DFT results

r²SCAN+DMFT at 600 K with a fixed double counting predicts that L12 Ni3Ge (double counting: fixed, bands: r2scan, kelvin: 600) (remark: with mostly assumed scattering) has a paramagnetic PF (DMFT, 600 K) of 43.3 μW/(cm K²).
r²SCAN+DMFT at 600 K with a fixed double counting gives the gadolinium cobalt silicide GdCo3Si2 (space group Imma) (remark: with mostly assumed scattering) a paramagnetic PF (DMFT, 600 K) of 0.0 μW/(cm K²) and an electronic contribution to the thermal conductivity of the paramagnetic phase at 600 K (DMFT) of 14.4 W m-1 K-1.
r²SCAN+DMFT at 600 K with no U on the anions and a fixed double counting predicts that Cr2Se3 (space group P-31c) (double counting: fixed, bands: r2scan, kelvin: 600) (remark: sensitive to the assumed scattering) has a paramagnetic PF (DMFT, 600 K) of 0.4 μW/(cm K²).
r²SCAN+DMFT at 600 K with a fixed double counting gives the iron nickel germanide Fe4Ni15Ge (space group P4/mmm) (remark: sensitive to the assumed scattering) a paramagnetic PF (DMFT, 600 K) of 5.6 μW/(cm K²).
r²SCAN+DMFT at 600 K with a fixed double counting gives the calcium manganese germanide CaMn2Ge2 (space group I4/mmm) a paramagnetic PF (DMFT, 600 K) of 0.0 μW/(cm K²).
r²SCAN+DMFT at 600 K with a fixed double counting predicts that CaMnSb2 (space group P4/nmm) (remark: with mostly assumed scattering) has a paramagnetic PF (DMFT, 600 K) of 0.0 μW/(cm K²) and an electronic contribution to the thermal conductivity of the paramagnetic phase at 600 K (DMFT) of 31.4 W m-1 K-1.
r²SCAN+DMFT at 600 K with a fixed double counting predicts that the scandium nickel silicide ScNiSi (space group Pnma) (remark: with mostly assumed scattering) has a paramagnetic PF (DMFT, 600 K) of 0.0 μW/(cm K²) and an electronic contribution to the thermal conductivity of the paramagnetic phase at 600 K (DMFT) of 25.7 W m-1 K-1.
r²SCAN+DMFT at 600 K with a fixed double counting predicts that the neodymium cobalt telluride Nd5CoTe2 (space group Pbam) (remark: with mostly assumed scattering) has a paramagnetic PF (DMFT, 600 K) of 0.1 μW/(cm K²) and an electronic contribution to the thermal conductivity of the paramagnetic phase at 600 K (DMFT) of 12.0 W m-1 K-1.
r²SCAN+DMFT at 600 K with a fixed double counting gives B2 FeRh (space group Pm-3m) (double counting: fixed, kelvin: 600) a paramagnetic PF (DMFT, 600 K) of 0.1 μW/(cm K²).
r²SCAN+DMFT at 600 K with a fixed double counting predicts that the cobalt gallium germanide Co4GaGe3 (space group R3) (remark: with mostly assumed scattering) has a paramagnetic PF (DMFT, 600 K) of 0.1 μW/(cm K²).
r²SCAN+DMFT at 600 K with a fixed double counting predicts that eta-W3Co3N (remark: with mostly assumed scattering) has a paramagnetic PF (DMFT, 600 K) of 0.0 μW/(cm K²) and an electronic contribution to the thermal conductivity of the paramagnetic phase at 600 K (DMFT) of 20.7 W m-1 K-1.